DFT results

H2* + Br* → HBr* + H* on an Al/Sc-terminated Al3Sc(111) slab / RPBE//rev-vdW-DF2 / transition-state energy relative to the separately adsorbed reactants: 1.27 eV
isolated neutral Kr–Tl atom pair, lowest state identified, atoms colliding head-on, vs. initial relative kinetic energy / scalar-relativistic r2SCAN (remark: not checked against measurements) / minimum approach distance at an energy of 300 eV: 0.970 Å / minimum approach distance at an energy of 1000 eV: 0.718 Å / minimum approach distance at an energy of 3000 eV: 0.522 Å
surface reaction CH4_ads → CH3_ads + H_ads on single-crystal Ru(10-15) / r2SCAN+rVV10//rev-vdW-DF2 (remark: the same calculation in rev-vdW-DF2 missed its lab check) / activation energy from the adsorbed reactant: 0.53 eV / transition-state level on the energy profile, with the gas-phase reactant as zero: 0.09 eV
OH-terminated amorphous InGaZnO4 (6.9 OH nm⁻²), In atom (in C2H7InNO; bonded to O and N, and to 2 O of the surface) of the adsorbed product of the step O-In(NMe2)2* + H2O → O-In(NMe2)(OH)* + HNMe2 (earlier: In(NMe2)3 monomer binds at O-H and loses NMe2 as HNMe2), adsorbed at a surface density of 0.86 × 10¹⁴ per cm² / r2SCAN ΔSCF on r2SCAN+rVV10 geometries (remark: its lab check passed, but had no case like this; one small patch, and a learned potential made the glass; the surface is metastable, as it has a lower form; its calibration, in a metal, may not carry over; the product may have lower forms) / In 3d5/2 BE (vs. E_vac of the adsorbate-free surface, one-point calibration to experiment): 449.89 eV
WO2F on tetragonal WSi2(112) with Si termination / r2SCAN+rVV10//rev-vdW-DF2 (remark: the same calculation in rev-vdW-DF2 missed its lab check) / adsorbate binding energy (negative = attractive): -5.09 eV / E_f (vs. W(s), HF(g), H2O(g), H2(g)): -3.06 eV
Al(CH2CHCH2)I* on Al/Rh-terminated RhAl(110) / optB88-vdW//rev-vdW-DF2 (remark: the same calculation in rev-vdW-DF2 missed its lab check) / E_f (vs. Al(s), CH4(g), HI(g), H2(g)): -0.25 eV
near-interface Ge dangling bond with two Si and one Ge back-bonds at SiO2 on strain-relaxed Si0.5Ge0.5(001), 1.4 Å into the Si0.5Ge0.5 from interface 1, Fermi level at the VBM of Si0.5Ge0.5, against H2 molecules / HISS (remark: one site in one model; not checked against measurements) / E^f (q = +1), H-passivated site as reference: 0.74 eV / E^f (q = 0), H-passivated site as reference: 0.88 eV / E^f (q = -1), H-passivated site as reference: 1.77 eV
N at the Σ5 (310)[001] symmetric tilt boundary in body-centred cubic Mo, interstitial, 6.37 solute atoms/nm² / PBEsol + Landauer transport (remark: the same calculation in r2SCAN missed its lab check on pure metals' clean boundaries) / change in specific resistance relative to the clean grain boundary: 0.369 fΩ m² / specific resistance: 1.01 fΩ m² / mean electron reflectance: 56.0 % / Landauer conductance divided by cross-sectional area: 0.5567 ×10¹⁵ S/m²
bixbyite indium sesquioxide, W on the In site (W_In), In site with C2 symmetry, charge state +3, free-carrier scattering neglected, defect concentration 1 × 10²⁰ cm⁻³ / r2SCAN + T-matrix and Boltzmann transport (remark: this method missed its lab check on dopants that give free carriers; the defect's scattering is probably a little low) / lattice thermal conductivity κL at 200 K: 16.5 W/(m K) / lattice thermal conductivity κL at 400 K: 8.15 W/(m K) / lattice thermal conductivity κL at 600 K: 5.68 W/(m K)
cleavage of the AlOF–F bond in gas-phase AlOF2 / B2GP-PLYP-D3(BJ)//ωB97X-D3(BJ) (remark: not checked against measurements) / dissociation energy at 0 K: 4.85 eV
the gas-phase dissociative electron attachment e⁻ + MoCl5(NH2) → MoCl4(NH2)⁻ + Cl / ωB97M-V//ωB97X-D3(BJ) (remark: not checked against measurements; far from the other functionals) / thermodynamic threshold (T = 0 K): -3.06 eV
amorphous SiO2 surface with an OH density of 4.1 nm⁻², reaction O-H* + AlMe2(OiPr) → O-AlMe(OiPr)* + CH4 (AlMe2(OiPr) = isopropoxodimethylaluminium) at a full inhibitor layer of bis(dimethylamino)dimethylsilane (bound by SiMe2(NMe2)2 + H* → SiC4H12N* + C2H7N; 2.1 per nm²), 1.45 nm² supercell, gas pressure 10 Pa / transition-state theory on rev-vdW-DF2//r2SCAN+rVV10 (remark: not checked against measurements; one patch of a glass that a learned potential made; the slab has a lower form; with estimated vibrations) / log10 k_fwd (k_fwd in s⁻¹, adsorbed reactant) at 250 °C: 1.0
O vacancy close to the o-Hf0.5Zr0.5O2(100)/a-SiO2 heterointerface, 1.8 Å into the orthorhombic Hf0.5Zr0.5O2 from interface 2, total charge +1, reaction: H in the O vacancy → the vacancy + H on a nearby anion / r²SCAN (remark: one path at one site in one model; an end point may not be fully relaxed; not checked against measurements) / ETS − EFS: 0.88 eV
Cu (111), bare, reaction [C4H9S]* + Hf(NMe2)4 → NMe2* + [C4H9S]Hf(NMe2)3* (Hf(NMe2)4 = tetrakis(dimethylamido)hafnium) at a full inhibitor layer of diethyl sulfide (bound by Et2S → C4H9S* + ½ H2; 2.7 per nm²), 1.48 nm² supercell, gas pressure 10 Pa / transition-state theory on optB88-vdW//r2SCAN+rVV10 (remark: not checked against measurements; with estimated vibrations) / log10 k_fwd (k_fwd in s⁻¹, adsorbed reactant) at 250 °C: -9.9
freestanding (-111)-oriented monoclinic Hf0.5Zr0.5O2 (P21/c) thin film with a thickness of 5 cation layers, Hf/Zr alternating plane by plane, after adsorption of 6 H2O per side per 44 Å² cell / r2SCAN+rVV10 (remark: not checked against measurements; some molecules are loosely bound and turn easily; sensitive to the arrangement of H) / relaxation of the metal-layer spacing d_1,2 compared with the bulk crystal (first layer on the side with the higher vacuum energy level): 0.0 % / relaxation of the metal-layer spacing d_2,3 compared with the bulk crystal (first layer on the side with the higher vacuum energy level): 0.3 % / relaxation of the metal-layer spacing d_3,4 compared with the bulk crystal (first layer on the side with the higher vacuum energy level): 0.2 % / relaxation of the metal-layer spacing d_4,5 compared with the bulk crystal (first layer on the side with the higher vacuum energy level): 0.0 %
a free-standing (111) film of 5 cation layers cut from polar orthorhombic (Pca21) ZrO2, polar axis c, with 4 HF taken up on each face per 46 Å² cell / one-shot HSE06 on r2SCAN+rVV10 orbitals and geometries (remark: not checked against measurements; some molecules are loosely bound and turn easily; sensitive to the arrangement of H; the k-mesh can miss a band edge) / IE (positive polar face): 6.90 eV / ionisation energy at the polarisation's negative face: 9.17 eV / electron affinity E_vac − EC on the side with positive bound polarization charge: 2.05 eV / EA (negative polar face): 4.31 eV / calculated energy band gap (counting any surface states): 4.85 eV
reaction Ni(dmap)2(g) + 2 SiH3CH3(g) → NiSi2(s) + CH3N(CH3)CH2C(CH3)O(g) + CH3NCH2(g) + HCHO(g) + C2H2(g) + 5 H2(g) + 2 CH3(g), dmap: 1-dimethylamino-2-propoxide / RPBE//rev-vdW-DF2 (remark: this method missed its lab check, putting depositions too far uphill) / reaction energy (electronic): 7.16 eV / Gibbs reaction energy at 200 °C, all gases at 1 bar each: 0.30 eV / Gibbs reaction energy at 300 °C, all gases at 1 bar each: -0.90 eV / Gibbs reaction energy at 400 °C, all gases at 1 bar each: -2.11 eV
cubic titanium mononitride(223) surface (space group Fm-3m, no. 225), unreconstructed vicinal with (111) terraces ending in N, next-to-lowest-energy edge termination in PBEsol with chemical potentials halfway between their limits, least coordinated site 3-coordinate Ti, 1.3 N missing per repeat compared with bulk and terraces / LDA on rescaled PBEsol geometries (remark: not checked against measurements) / surface energy (chemical potentials midway between the pure elements' limits): 3.71 J/m²
CH2NH* dissociation into CH2* and NH* on the Ni/Si-terminated NiSi(111) surface / optB88-vdW//rev-vdW-DF2 (remark: the same calculation in rev-vdW-DF2 missed its lab check) / activation energy from the adsorbed reactant: 1.08 eV / transition-state level on the energy profile, with the gas-phase reactant as zero: -1.32 eV
interfacial Bi in the Cu(111)/Ti-TiN(111) coincidence interface (Ti-terminated TiN), substituting on the most compressed Cu site, one solute atom per 0.66 nm², matched at 4:3 surface cells, rotated by 30°, TiN strained by -2.4% and -2.4% / r²SCAN (remark: not checked against measurements; an idealized interface, with no sites tried inside the TiN) / E_seg vs. substitutional solute in bulk Cu (E_seg < 0: segregation favored): -0.04 eV
gaseous Ta(OMe)4, name: tetramethoxotantalum / binary-encounter-Bethe (BEB) theory on Hartree-Fock orbitals with an ωB97M-V threshold (remark: not checked against measurements; Hartree-Fock's electronic state may differ from DFT's) / total EI cross section (8 eV): 0.216 Å² / total EI cross section (10 eV): 0.504 Å² / total EI cross section (12 eV): 0.788 Å² / total EI cross section (15 eV): 2.45 Å² / total EI cross section (20 eV): 6.34 Å² / total EI cross section (30 eV): 13.1 Å²
reaction Ru(cyclo[CCHCHCHCH])* → Ru* + cyclo[CCHCHCHCH]* on Ru/Si-terminated CsCl-type RuSi(110) / optB88-vdW//rev-vdW-DF2 (remark: this method puts whole depositions too far uphill) / energy change of the surface reaction, each species adsorbed on its own: 1.15 eV
the gas-phase dissociative ionization e⁻ + Si(NMe2)3(OiPr) → Si(NMe2)3⁺ + OiPr + 2 e⁻ / PBE0-D3(BJ)//ωB97X-D3(BJ) (remark: not checked against measurements) / thermodynamic threshold (T = 0 K): 9.96 eV
otherwise H-passivated (110) surface of Si, band of the antisymmetric Si-Cl stretch of Cl bonded to Si (2 modes per cell) at the reacting site after the step SiHCl3(g) → SiCl3* + H* (at two bonded surface atoms (bare Si and bare Si)), slab model with a cell area of 1.3 nm² / PBEsol (remark: not checked against measurements; the product may have lower forms) / out-of-plane IR intensity per cell: 0.3 km/mol
the aqueous equilibrium [Cu(H2O)6]²⁺ + C3H6NO3⁻ ⇌ [Cu(C3H6NO3)(H2O)4]⁺ + 2 H2O, ligand, in any protonation state: L-serinate / ωB97M-V/SMD//B3LYP-D4 with 12 explicit outer waters (remark: this method missed its lab check; the method's mean absolute error on like measurements is 1.8 log units) / log K for binding at 25 °C: 10.7 / ΔrG° at 25 °C: -61.2 kJ mol⁻¹
gas-phase dissociation SnH2Et2 → SnH2Et + C2H5 / CCSD(T)//ωB97X-D3(BJ) (remark: not checked against measurements) / dissociation energy at 0 K: 2.79 eV
Rh(CH2CHCH2)* + O* -> Rh* + CH2CHCH2O* on rhodium(111) / harmonic transition-state theory on rev-vdW-DF2 (remark: this method missed its lab check on barriers; the saddle is only one stage's, and another may be higher; DFT didn't follow the whole path) / lg(kf/s⁻¹) at 200 °C, site-normalised, unit coverages: -5.3 / lg(kf/s⁻¹) at 300 °C, site-normalised, unit coverages: -2.3 / lg(kf/s⁻¹) at 400 °C, site-normalised, unit coverages: -0.2 / log10 of the reverse reaction rate per site in s⁻¹ at unit coverages and 300 °C: 6.5
zinc-blende GaAs (space group F-43m), Sn on As's site, in its lowest form at each charge / HSE06 / defect relaxation volume for q = 0: 13.0 Å^3 / formation energy sensitivity to equibiaxial tensile strain in the (001) plane for the defect with charge 0, ∂E_form/∂ε: -67 meV/% / strain sensitivity of the defect formation energy under [110] uniaxial tensile stress, signed minimum over orientations (q = 0): -53 meV/% / dE_f/dε for uniaxial stress ∥ [110] (ε > 0 in tension, q = 0, max. over orientations): -13 meV/%
bare NiAl(110), surface Al atom (bonded to 6 Ni and 2 Al, and to N of the adsorbate; 0.2 Å above the adsorbate-free surface's top heavy atom) beside intact adsorbed tBuNH2, coverage 1.08 per nm² / r2SCAN ΔSCF on r2SCAN+rVV10 geometries (remark: its lab check passed, but had no case like this; its calibration, in a metal, may not carry over) / Al 2p3/2 XPS peak position on a Fermi-referenced binding-energy scale calibrated with one measured line: 72.79 eV
hydroxylated α-Al2O3(0001) (15.3 bridging OH/nm²), F atom (bonded to Hf) of intact adsorbed HfF4, adsorbed at a surface density of 0.73 × 10¹⁴ per cm² / PBEsol ΔSCF on r2SCAN+rVV10 geometries (remark: its lab check passed, but had no case like this) / F 1s BE (vs. E_vac of the adsorbate-free surface, one-point calibration to experiment): 687.58 eV
RuAl (space group Pm-3m), free-standing 1.9 nm thick (110) film, 9 atomic layers, with 7.9 F atoms/nm² adsorbed in an ordered layer on the top face, 300 K, current along [001] / RPBE on rescaled r2SCAN geometries (remark: not checked against measurements; for the clean film: functionals differ widely on its moments) / ballistic conductance ratio G/G_clean (same crystallographic direction): 0.959
the gas-phase dissociative electron attachment e⁻ + ZrCl2(NEt2) → ZrCl2 + NEt2⁻ / ωB97M-V//ωB97X-D3(BJ) (remark: not checked against measurements) / thermodynamic threshold (T = 0 K): 3.42 eV